Computed values

Formula, Symmetry, Case, Functional, Result
CsNiO2, No. 64, -, r2SCAN+U, ΔH_f -1.20 eV per atom
Nb6SnTe, No. 200, -, r2SCAN+rVV10, shear modulus G 88 GPa; Young modulus 227 GPa
NaLa3O4, Pm-3m, -, r2SCAN, bulk modulus K 124 GPa
Ga4PbS4, No. 205, -, HSEsol, calculated band gap E_g 2.35 eV
AlRu4Si3, No. 123, -, r2SCAN, bulk modulus K 265 GPa
Nb2O7Tl2, No. 46, "gap: HSE06, wavelength: 248, period: 100, width: 30, height: 150", "Meep, on r2SCAN with the gap of HSE06", wire-grid extinction ratio (ER) at λ = 248 nm 32.7 dB; TM transmittance of the wire-grid polarizer at 248 nm 35 %
LiAlWSiN4, R3m, -, HSE06, calculated min. direct gap 2.72 eV; calculated band-gap energy (incl. SOC) 1.53 eV
AuCTa2, No. 194, -, r2SCAN, total magnetic moment per atom 0.00 Bohr magnetons per atom
MgCdS2, P3m1, -, HSE06, calculated band gap E_g 2.58 eV
NiO3Ra, No. 166, -, r2SCAN+U, ΔH_f -1.71 eV per atom
Hf2Nb7V2Tc, P4/mmm, -, r2SCAN, highest magnetic moment on any atom 1.35 Bohr magnetons; saturation magnetization 0.00 T; magnitude of the spin polarisation P at the Fermi energy 0.00 %; energy gain of the FM state over the most stable alternative spin configuration -28.4 meV per magnetic atom
As3Hg2P, No. 4, "temperature: 600, carriers: holes, doping: 19", r2SCAN, AMSET p-type PF_best/PF_worst at 600 K and the optimal doping for the best axis 2.0; deformation potential constant for holes 1.8 eV; ion-clamped dielectric constant passed to AMSET 13.9; ε_s (AMSET input) 19.3; effective polar-mode energy E_po 9 meV; longitudinal modulus M passed to AMSET 78 GPa
Mg3O4Zn, No. 221, -, r2SCAN+rVV10, total magnetic moment per atom 0.00 Bohr magnetons per atom
TlGa4Al3I16, P1, -, r2SCAN, crystallographic density D_x 4.26 g/cm3; energy above the lowest-energy combination of other phases 14 meV per atom; cohesion energy 2.50 eV per atom
CNZr2, No. 227, -, r2SCAN, shear modulus G 180 GPa; Young modulus 435 GPa
Ge2Si8Ta2W3, No. 139, -, r2SCAN+rVV10, total magnetic moment per atom 0.00 Bohr magnetons per atom